First-principles data

r2SCAN+rVV10 run on Na₃Bi₂NpSe₆ (C2/m) finished: hole effective mass mh* at 9° from the (001) normal = 14 mₑ, effective mass of holes in the b direction = 18 mₑ